Simulation summary

DFT-r2SCAN gives Sr5Zn2Al (I4/mcm) a mean Bader basin volume (Sr) of 26.3 Å³, a mean Bader basin volume (Zn) of 43.2 Å³ and a mean Bader basin volume (Al) of 73.3 Å³. DFT-r2SCAN predicts that TiNiAg (I4mm) has a mean Bader basin volume (Ti) of 10.0 Å³, a mean Bader basin volume (Ni) of 14.9 Å³ and a mean Bader basin volume (Ag) of 18.5 Å³. r²SCAN+rVV10 predicts that MgIn5Te8 (C2) has a mean Bader basin volume (Mg) of 7.8 Å³, a mean Bader basin volume (In) of 25.7 Å³ and a mean Bader basin volume (Te) of 46.0 Å³. DFT-r2SCAN gives CsUO3Cl (P21/m) a mean Bader basin volume (Cs) of 36.5 Å³, a mean Bader basin volume (U) of 15.3 Å³, a mean Bader basin volume (O) of 16.6 Å³ and a mean Bader basin volume (Cl) of 33.4 Å³. DFT-r2SCAN predicts that Ru2MoGa (Fm-3m) has a mean Bader basin volume (Ru) of 16.1 Å³, a mean Bader basin volume (Mo) of 13.2 Å³ and a mean Bader basin volume (Ga) of 11.3 Å³. r²SCAN+rVV10 predicts that YbAl2Cl8 (I41/acd) has a mean Bader basin volume (Yb) of 16.6 Å³, a mean Bader basin volume (Al) of 4.5 Å³ and a mean Bader basin volume (Cl) of 33.9 Å³. r²SCAN+rVV10 gives La5AsTe4 (I4/mmm) a mean Bader basin volume (La) of 24.5 Å³, a mean Bader basin volume (As) of 38.2 Å³ and a mean Bader basin volume (Te) of 42.0 Å³. DFT-r2SCAN gives strontium sulfite (P21/m) a mean Bader basin volume (Sr) of 16.6 Å³, a mean Bader basin volume (S) of 10.1 Å³ and a mean Bader basin volume (O) of 14.7 Å³. DFT-r2SCAN gives Ni9Zn2Ge (P4/mmm) a mean Bader basin volume (Ni) of 11.0 Å³, a mean Bader basin volume (Zn) of 10.4 Å³ and a mean Bader basin volume (Ge) of 12.2 Å³. r²SCAN+rVV10 predicts that Ba3CeTh2As6 (C2/m) has a mean Bader basin volume (Ba) of 28.4 Å³, a mean Bader basin volume (Ce) of 21.3 Å³, a mean Bader basin volume (Th) of 23.9 Å³ and a mean Bader basin volume (As) of 37.0 Å³. DFT-r2SCAN gives AgAuNb2S4 (P-3m1) a mean Bader basin volume (Ag) of 22.5 Å³, a mean Bader basin volume (Au) of 23.3 Å³, a mean Bader basin volume (Nb) of 13.2 Å³ and a mean Bader basin volume (S) of 19.9 Å³. DFT-r2SCAN gives Y3RhIn5 (P-62m) a mean Bader basin volume (Y) of 17.5 Å³, a mean Bader basin volume (Rh) of 24.6 Å³ and a mean Bader basin volume (In) of 27.7 Å³.